DFT results

compound  space group  functional  remark  enthalpy of mixing ΔH_mix from the P4/mmm end members Ti3Fe2Zn and Ti3Co2Zn [meV atom⁻¹]
Ti6FeCo3Zn2  I4mm  r2SCAN  doubtful: the cell and its end members may not have kept one structure  -83.51